First-principles data

O2Sn, (001) film, about 8 Å thick, with Nb for the outermost Sn / PBEsol / work function: 3.71 eV